First-principles data

| Formula | Symmetry | System | Functional | Remark | Result | lab value |
|---|---|---|---|---|---|---|
| Ag₂CdSnSTe₃ | Cm | under uniaxial strain of -3% in the [010] direction, other dimensions fixed | r2SCAN | - | energy difference ΔE with respect to the unstrained lattice 6.197 meV atom⁻¹; stress along the uniaxial loading direction (positive for tension) -2.131 GPa | - |
| ZrTiCu₄In₂ | P4/mmm | - | r2SCAN | - | near-Fermi-level density of states (DOS, window half-width ≈ 0.2 eV) 0.395 states/eV per atom | - |
| Sc₂InAl₂N₅ | R3̄m | ε_biax = -1.2% in the (0001) plane | r2SCAN | - | calculated bandgap energy 1.21 eV | - |
| PtAlGe | F4̄3m | cell parameters taken from PtAlSn | PBEsol | - | near-Fermi-level density of states (DOS, window half-width ≈ 0.2 eV) 0.370 states/eV per atom; average electron speed at the Fermi level 8.425 10⁵ m/s | - |
| SrNbP₂O₈ | C2/m | - | r2SCAN | - | ρ_calc 3.765 g/cm^3; ⟨dNN⟩ 1.655 Å; a 8.222 Å; length of lattice vector b 5.319 Å; lattice parameter c 7.487 Å; angle between the a and c axes of the conventional cell 93.64 ° | - |
| Sc5Al3N8 | Immm | - | PBEsol | - | direction-averaged hole mass mh (harmonic mean) 0.378 m0; Voigt–Reuss–Hill shear modulus 166.5 GPa; VRH Young's modulus 399.3 GPa; polycrystalline Poisson's ratio ν (Hill average) 0.199; longitudinal wave speed cL in a polycrystal 10.22 km s⁻¹ | - |
| Ag₂CuAl | Imm2 | - | MS-PBEl | doubtful: it includes the strain energy of another functional's geometry | enthalpy of formation -0.10 eV atom⁻¹ | - |
| LaBiAl2O6 | Imm2 | +3% uniaxial strain along [100] | PBEsol | - | V/N 11.0 Å³ per atom | - |
| Ge₂Sn₅Si | Cmm2 | (001) plane strained biaxially by +3%, remaining dimensions unchanged | PBEsol | - | wavenumber of the lowest-lying optical phonon at the Brillouin zone centre (negative if imaginary) 41.91 cm^-1 | - |
| Na2YBiTe4 | P2/m | - | evGW@r2SCAN | - | calculated bandgap energy 2.23 eV | - |
| SnSi7 | Cm | -0.8% biaxial strain in the (001) plane | HSE06 | - | V/N 21.4 Å³ per atom | - |
| WIn₂PO₈ | Cmmm | - | HSE06 | - | wavenumber of the lowest-lying optical phonon at the Brillouin zone centre (negative if imaginary) 75.03 cm^-1 | - |
| Ge3Si7 | Imm2 | - | OFR2 | - | V/N 20.6 Å³ per atom | - |
| Ti3Ni2Au3 | P-62m | - | optPBE-vdW | - | enthalpy of formation -0.45 eV atom⁻¹ | - |
| Rh₃Zn | P6₃/mmc | - | SevenNet-l3i5 (machine-learned potential) | - | V/N 14.2 Å³ per atom | - |
| Mg₄AlGa₃As₄O₄ | P1 | - | PBEsol | doubtful | mean electronic dielectric constant ε∞ 8.537; mean long-wavelength refractive index 2.922 | - |
| GdGa₃O₆ | R3 | +2.4% strain applied along the [0001] axis | PBEsol | - | net magnetic moment μ 0.70 μ_B/atom | - |
| Hf₂InC MAX phase | - | at 4 GPa | LDA | - | calculated bandgap energy 0.00 eV | Hf2InC (211 MAX phase, P63/mmc) at ambient pressure: band gap 0 eV (a metal, no gap) |
| MgSn₃O₄ | Pmm2 | - | LDA | - | V/N 16.7 Å³ per atom | - |
| Al₃BP₄ | Pmm2 | - | PBEsol | - | V/N 18.0 Å³ per atom | - |
| Cs₂SnH₆ | P3̄m1 | - | LDA | - | wavenumber of the lowest-lying optical phonon at the Brillouin zone centre (negative if imaginary) 64.23 cm^-1 | - |
| CaNiAg | Imma | - | PBEsol | - | bulk elastic modulus 84 GPa | - |
| rock-salt TiN | Fm3̄m | ε_biax = -2% in the (111) plane | PET-MAD-S 1.6 (machine-learned potential) | without LO-TO splitting | top zone-centre optical mode 560 cm^-1 | - |
| CuAuSn | R3̄m | cell parameters taken from CuInSn | r2SCAN | - | ⟨dNN⟩ 2.687 Å; mean bond length between the Au site and its 10 nearest neighbours 2.951 Å | - |